First-principles data

r²SCAN gives the (100) surface of TiNi8 (I4/mmm) (3.7 Å film) a total magnetic moment per atom of 0.6 μ_B/atom.
GGA-PBEsol predicts that Sc2FeSiGe (C2/m) has an E_f of -0.8 eV atom⁻¹.
r²SCAN predicts that substitutional selenium on the boron site in AuBNi3Y (No. 162) (site fraction 1/6) has a ΔE_sub of 1.6 eV.
r²SCAN gives substitutional oxygen on the nitrogen site (4-fold site) in Ba5F2N4Nb (No. 38) (site fraction 1/16) a ΔE_sub of -2.9 eV.